Simulation summary

α-SrSiO$_3$ (110) by r2SCAN+rVV10 => surface energy σ 0.98 J m-2
L10 GaMn (P4/mmm) by r2SCAN => average volume per atom 14.2 Å^3/atom
Cu$_2$GeTeSe$_2$ (Imm2) by Meep, on r2SCAN => WGP extinction ratio at 365 nm 20.8 dB, WGP transmittance at 365 nm 69 %
SiS$_2$ (P2$_1$/c) by rev-vdW-DF2 => enthalpy of formation -0.67 eV atom⁻¹ [experiment: SiS2 (Ibam): formation enthalpy -250.6 kJ/mol (298 K)]
Sn$_2$InCo$_3$ (10$\bar{1}$0) (P6/mmm) by PBEsol => surface energy σ 1.50 J m-2
Cu$_2$Sr$_4$O$_7$ (P2$_1$/c) by DD-RSH-CAM with spin-orbit coupling => theoretical difference between the lowest direct and fundamental band gaps (E$_{dir}$ − E$_g$) in DD-RSH-CAM 0.13 eV
LaRhAl6 (P4/mmm) by r2SCAN => mass density 4.36 g/cm³, ΔE vs. competing phases 17 meV/atom, cohesive energy per atom 4.46 eV atom⁻¹, electronic DOS g(E$_F$) 0.28 per eV per atom
Ti$_2$VP$_3$O$_{12}$ (Cmcm) by r2SCAN+U => shear modulus G 68 GPa, Young's modulus 168 GPa